[LAK on r²SCAN geometries] low-density amorphous structure of InGaZnO4 at 5.24 grams per cubic centimetre, O atom (bonded to 2 In and 1 Ga; 3.27 Å from the defect) at interstitial H (charge -1; as H on metal; nearest metals Zn at 1.7 Å, Zn at 1.8 Å, Ga at 3.3 Å, In at 3.5 Å and In at 3.6 Å) (remark: such values missed their lab check; a learned potential made the glass; usually not the lowest form at this charge; includes a lasting rearrangement of the glass): ¹⁷O NMR quadrupolar coupling parameter C_Q = 5.34 MHz